Computed values

Crystal	Space group	System	Method	Remark	Result
TiSn₂SSe₅	Cm, monoclinic	Sb replacing Sn (SbSn) (next to 1 S and 5 Se), 1 in 6	PBE+D3(BJ)	-	cell length a 13.41 angstrom; lattice parameter b 3.675 angstrom; lattice constant c 8.863 angstrom; mean distance between the dopant and its 6 nearest neighbours 2.721 angstrom; per-atom volume change ΔV/V0 0.392 %
TiMo	C2/m	(110) surface, 6.9 Å film	LDA	-	mean nearest-neighbour distance 2.511 angstrom; geometric slab thickness excluding atomic radii 5.512 angstrom; shortest interatomic distance d_min 2.461 angstrom
AuAg(112̄0)	R3̄m, rhombohedral	5.8 Å film	PBE	-	E_surf 0.88 J m-2
ordered CsMg₀.₅Cd₀.₅Br₃(101̄0)	P3̄m1, trigonal	6.6 Å film	r2SCAN	-	mean nearest-neighbour distance 2.884 angstrom; geometric slab thickness excluding atomic radii 4.258 angstrom; shortest interatomic distance d_min 2.663 angstrom
Au₂CuSn₃(112̄0)	R3̄c, rhombohedral	3.7 Å film	PBEsol	-	average DOS within approximately ±0.2 eV of the Fermi level 0.667 states/eV per atom
KO₄I	I4₁/a, tetragonal	-	PBE	doubtful	theoretical electronic gap between occupied and empty levels 2.344 eV
Al₅BN₆	P6̄2m, hexagonal	-	PBE0@PBE	-	theoretical bandgap 4.00 eV
Ba₂ZrSnO₆	Fm3̄m, cubic	neutral O vacancy (VO), 40-atom cell, from the pure elements	PBEsol	doubtful: it includes the strain energy of another functional's geometry	energy of formation 4.73 eV
ordered MnSi₀.₅Ge₀.₅(100)	P2₁, monoclinic	9.2 Å film	r2SCAN	-	average DOS within approximately ±0.2 eV of the Fermi level 0.527 states/eV per atom; spin polarisation in the vicinity of the Fermi level -23.50 %; maximum atom-resolved spin moment 3.229 Bohr magnetons
ordered Ga₀.₂Al₀.₈As(010)	Imm2, orthorhombic	10.1 Å film	PBE	-	CBM depth below vacuum 4.43 eV
ordered Hf₀.₇₅Ti₀.₂₅S₂	P3̄m1, trigonal	2D sheet, 1 layer	PBE+D3(BJ)	doubtful	cleavage energy Ecl 0.44 J m-2
O3-NaTiO₂	-	neutral Na-on-Ti antisite (NaTi), 28-atom cell	r2SCAN	-	average DOS within approximately ±0.4 eV of the Fermi level 0.216 states/eV per atom; spin polarisation in the vicinity of the Fermi level 73.97 %; net spin magnetization integrated over the cell 4.022 Bohr magnetons; maximum atom-resolved spin moment 0.599 Bohr magnetons